Computed values

With DFT-HSE06, we obtain for a Si vacancy near the interface of HfO2/SiO2 on Si0.75Ge0.25(001) strained in-plane to Si (Si0.75Ge0.25 side of interface 4 (lower (001) face, against SiO2), 7.3 Å deep, coordinated by 1 Ge + 3 Si) (remark: one site in one model) a net spin moment, q = -2 of 0.00 Bohr magnetons and a shortest interatomic distance across the vacant site, Si-Ge, for charge state q = -2 of 2.64 angstrom.
With r2SCAN ΔSCF on r2SCAN+rVV10 geometries, we obtain for a C atom (bonded to H and 2 C, and to Co of the surface) of intact adsorbed MgCp2 on clean Co(0001) (at a coverage of 1.19/nm²) (remark: not checked against measurements; partly dissociated, with a bond stretched by over 18%; at best metastable, as a reacted form is lower) a core-level C 1s binding-energy shift (relative to C bonded to H, 2 C and Mg in gaseous MgCp2, after adding the adsorbate-free surface's work function) of -0.49 eV, an initial-state part of the C 1s shift (relative to C bonded to H, 2 C and Mg in gaseous MgCp2, after adding the adsorbate-free surface's work function) of 2.12 eV and a final-state (screening) part of the C 1s shift (relative to C bonded to H, 2 C and Mg in gaseous MgCp2, after adding the adsorbate-free surface's work function) of -2.61 eV.